Formula	Space group	Case	Method	Remark	Result
Ga₂AlB₃N₃As₃	P6̄2m	-	PBEsol+D3(BJ)	doubtful: the cell and its end members may not have kept one structure	enthalpy of mixing ΔH_mix from the P6̄m2 end members GaBNAs and AlBNAs -4.864 meV per atom
NiPdFeMn	P4mm	(110) facet, 3.8-Å-thick slab	optB88-vdW	-	theoretical band-gap energy 0.00 eV